hexagonal AlCTi2 (P63/mmc, no. 194), vacancy-mediated migration of W, starting from W on Al's site and a vacancy of Al, whose lowest pair has W moved to Ti's site by r2SCAN (remark: this method missed its lab check; diffusion in real samples may be far faster) → equilibrium-vacancy diffusion activation energy with μ_Al set to bulk Al 3.85 eV
Cl_i in an Ru(0001)/a-Al2O3/Ru(0001) stack, 2.0 Å from the electrode's outer plane at interface 1, 10.5×10¹³ per cm² by HSE06 (remark: one site in one model; run without spin; not checked against measurements) → defect formation energy for electrons exchanged with the electrode Fermi level, with respect to Cl2 molecules -2.54 eV
Ru(0001)-(2×2) with 0.25 ML of O in hcp sites, O atom (bonded to C; one of 3 alike) of intact adsorbed Cr(CO)6, coverage 0.99 per nm² by RPBE ΔSCF on r2SCAN+rVV10 geometries (remark: not checked against measurements; at best metastable, as a reacted form is lower) → BE(O 1s) + Φ(adsorbate-free surface) − BE(O 1s, O bonded to C in Cr(CO)6 gas) -1.80 eV
amorphous indium gallium oxide with an atomic In:Ga ratio of 1:2, Ga atom (with a share of the trapped electrons; neighbours O at 1.87, 1.92 and 1.95 Å; nearest metal Ga at 2.49 Å; 3.81 Å from the defect) at interstitial H (charge -1; as a hydroxyl; nearest metals Ga at 2.4 Å, In at 2.6 Å, Ga at 2.7 Å, Ga at 2.8 Å and Ga at 3.1 Å) by HSE06 on r2SCAN geometries (remark: such values missed their lab check; a learned potential made the glass; metals trap two of the electrons, and in HSE06 such forms are almost never as stable as charge +1; includes a lasting rearrangement of the glass) → nuclear quadrupole coupling constant C_Q of ⁷¹Ga -32.2 MHz, EFG asymmetry parameter η 0.41
1T-hafnium disulphide, Fe interstitial defect by r2SCAN+rVV10 with HSE06 band edges (remark: a lower state may be missing; a further charge may be stable; a charge may not be stable) → maximum stable charge state, q_max 3 e
sixfold-coordinated site on the α-AlF3 (01-12) surface, reaction Al(NMe2)2* + F* + Ga(NMe2)3(g) → Al(NMe2)3* + GaF(NMe2)2(g) at a top Al atom (originally bonded to 6 F), 1.92 nm² cell by r2SCAN+rVV10 (remark: not checked against measurements; a state may be metastable) → reaction energy ΔE for taking up the ligand 0.56 eV
N_O with added H near the a-Al2O3/a-InGa3Zn2O8 interface, 6.3 Å into the amorphous InGa3Zn2O8 from interface 1 by TASK (remark: one site in one model; the passivant doesn't stay bonded at the defect; includes a wider rearrangement of the stack; an unsure charge correction; the same calculation in HSE06 missed its lab check) → +5/0 trap level above the valence band edge of amorphous InGa3Zn2O8 1.66 eV, +4/0 trap level above the valence band edge of amorphous InGa3Zn2O8 1.62 eV
reaction Ni(iPr-amd)2* → Ni(iPr-amd)* + iPr-amd* on Ni/Si-terminated NiSi(111) precovered with 0.6 iPr-amd per nm², 1.54 nm² cell, iPr-amd: N,N'-diisopropylacetamidinate by RPBE//rev-vdW-DF2 (remark: the surface itself rearranges; the layer rearranges into a higher form than its reference, and a lower one may exist; DFT didn't follow the whole path; the reactant is unbound in this method, so this means little) → activation energy from the adsorbed reactant 1.12 eV
baddeleyite-type hafnium dioxide, complex of a S-on-O substitution and a Sn-on-Hf substitution, charge +1, spin 1/2, on the O site with 3 Hf at a mean 2.08 Å, about C1 symmetry, nucleus: S with 1 Sn at 2.33 Å, 2 O at 2.37 to 2.61 Å and 3 Hf at 2.48 to 2.88 Å, part of the defect and with the most spin by r2SCAN on HSE06 geometries (remark: this charge is never the stable one; the isotropic part lacks core polarization) → isotropic component of the sulfur-33 hyperfine interaction 47.9 MHz, ³³S anisotropic hf interaction constant b (A_parallel = a_iso + 2b) 49.0 MHz
subsurface N interstitial in Si-terminated C49-TiSi2(021), axes a < c < b, the most weakly bound atom of an adsorbed layer of 4.9 N atoms/nm² (4 per cell), with the others left on the surface, most stable site up to 2.37 Å deep by BEEF-vdW on rescaled rev-vdW-DF2 geometries (remark: the same calculation in rev-vdW-DF2 missed its lab check on pure metals; the real surface would probably be partly covered by its own adatoms) → energy relative to adsorbed N 0.79 eV
cubic gallium(III) arsenide, Mn-on-Ga substitution, charge -1, spin 5/2, about Td symmetry by HSE06 → integrated spin density summed over all As sites 0.12 electrons, integrated spin density summed over all Ga sites 0.17 electrons, integrated spin density summed over all Mn sites 4.71 electrons
isolated Ta adatom on Zr(0001) by PBEsol (remark: the same calculation in r2SCAN+rVV10 missed its lab check on metal adatoms) → energy change on adsorbing an isolated atom on the surface (negative if bound) -6.436 eV
pristine (0001) facet of α-phase Al2O3, Al atom (bonded to 3 N, and to 3 O of the surface) of intact adsorbed Al(NMe2)3, coverage 0.73 per nm² by r2SCAN on r2SCAN+rVV10 geometries (remark: partly dissociated, with a bond stretched by over 18%) → Bader atomic charge q(Al) in the electronic ground state 2.45 e, Bader charge on Al in the core-hole state, including the charge of the hole 2.63 e, ΔN_Bader of the adsorbate (core-hole state minus ground state, overestimates charge transfer) 0.29
dissociation of adsorbed (CH3)3CNH2 into adsorbed CH3C(CH2)(CH3)NH2 and H on CH2CHCH2-precovered Mo(110) (2.7 CH2CHCH2 per nm²), 1.12 nm² cell by rev-vdW-DF2 → C-H separation at the saddle point for the dissociating bond 1.50 Å, magnitude of the imaginary frequency at the transition state in the rigid-slab approximation 1143 cm^-1, net Bader charge of the adsorbate at the transition state -0.37 e, zero-point energy correction to the forward activation energy -0.16 eV
P on Si's site with added H near the interface of SiO2 on Si(001) (model 3), 3.4 Å into the Si from interface 1 by HSE06 (remark: one site in one model; one charge is only metastable; this method missed its lab check) → Et − Ev (+1/0), Si -0.01 eV
N3≡Ga• dangling bond near the SiO2/GaN polar-face interfaces, 0.7 Å into the GaN from interface 1, the Ga face, (0001), of GaN against SiO2, total charge 0, reaction: Ga• + H2 → Ga-H + H by HISS (remark: one path at one site in one model; not checked against measurements) → reaction energy at infinite separation of reactants and products 1.06 eV
monoclinic zirconium oxide (P21/c, no. 14), complex of a Hf-on-Zr substitution and a Nb-on-Zr substitution, charge -1, spin 1, about C1 symmetry, nucleus: O with 2 Zr at 2.14 to 2.23 Å, 1 Hf at 2.19 Å and 1 Nb at 2.23 Å, 2.23 Å from the atom with the most spin by HSE06 → isotropic hyperfine parameter a for ¹⁷O 1.44 MHz, anisotropic part b of the ¹⁷O hyperfine interaction (A∥ = a_iso + 2b) -1.60 MHz, ¹⁷O NQCC -0.85 MHz, EFG asymmetry parameter η 0.48, spin-up minus spin-down electron count in the atom's Voronoi cell 0.060 electrons, site-projected net spin of p character (PAW sphere) 0.010 electrons
amorphous indium gallium oxide with an atomic In:Ga ratio of 2:1, In atom (bonded to 5 O; 2.50 Å from the defect) at interstitial H (charge -1; as H on metal; nearest metals Ga at 1.5 Å, In at 2.5 Å, Ga at 2.6 Å, Ga at 3.1 Å and In at 3.4 Å) by HSE06 on r2SCAN geometries (remark: such values missed their lab check, which had only other elements; a learned potential made the glass; usually not the lowest form at this charge; includes a lasting rearrangement of the glass) → indium-115 quadrupolar coupling C_Q 401 MHz
CH2CCH2 on Hf/N-terminated HfN(100) by detailed balance with unit sticking on r2SCAN+rVV10//rev-vdW-DF2 (remark: the same calculation in rev-vdW-DF2 missed its lab check on binding energies) → log10(kd/s⁻¹) for desorption at 200 °C -8.9, log10(kd/s⁻¹) for desorption at 300 °C -4.4, log10(kd/s⁻¹) for desorption at 400 °C -1.2
cubic trinickel aluminide (Pm-3m, no. 221), L12 structure, in tension along [100], other stresses relaxed by r2SCAN (remark: past the first instability in PBEsol) → true tensile stress at 12.5% strain 22.3 GPa, true tensile stress at 15% strain 26.2 GPa, true tensile stress at 17.5% strain 29.2 GPa, true tensile stress at 20% strain 31.6 GPa, true tensile stress at 22.5% strain 33.8 GPa, true tensile stress at 25% strain 35.5 GPa
β-Ga2O3 (C2/m), S on O's site next to a vacancy of Ga, on the Ga site with 4 O neighbours at a mean 1.84 Å and the O site with 4 Ga neighbours at a mean 2.01 Å, net spin 1 μB at charge +2 and 0 μB at charge +1, in a metastable form at charge +2 and +1 by HISS (remark: it has rearranged away from the named sites; one charge is never the lowest (negative U); the same atoms are lower as another defect; such barriers missed their lab check, and real ones can be far lower) → electron capture barrier Eb (classical, CCD, initial charge state q = +2) 0.44 eV, Marcus barrier for electron capture in charge state +2 0.50 eV
h-boron nitride, complex of a Mg-on-B substitution and a N antisite on the B site, at the measured lattice, charge +2, spin 1/2, about C1 symmetry, nucleus: N with 3 N at 1.27 to 1.36 Å, part of the defect, 4.04 Å from the atom with the most spin by PBEsol on HSE06 geometries → isotropic ¹⁴N hfcc -0.21 MHz, nitrogen-14 anisotropic hyperfine parameter (A∥ − a)/2 -0.28 MHz, quadrupolar coupling constant CQ for nitrogen-14 1.33 MHz, spin-up minus spin-down electron count in the atom's Voronoi cell -0.002 electrons
hydroxyl-terminated bixbyite In2O3(111) with 3.4 bridging OH groups per square nanometer, O atom (in HO2; bonded to H and O, and to In of the surface) of the adsorbed product of the step OH* + H2O2 → OOH* + H2O, coverage 0.56 per nm² by HSE06 ΔSCF on r2SCAN+rVV10 geometries (remark: not checked against measurements; the product may have lower forms; less sure, as electrons probably drifted into a level that the hole pulls down) → O 1s binding energy shift relative to the O atom bonded to H and O in gas-phase H2O2 -2.58 eV
orthorhombic lead zirconium oxide (Pbam, no. 55), K-on-Pb substitution, on the 4h site with 8 O neighbours at a mean 2.73 Å, with the pure elements as reservoirs by HSE06 (remark: not checked against measurements) → ΔHf (EF = E_VBM + Eg/2) -1.62 eV, thermodynamically stable charge state at EF = E_VBM + Eg/2 -1 e, charge-state +3 formation energy (EF at the VB maximum) -1.59 eV, charge-state -1 formation energy (EF at the VB maximum) 0.35 eV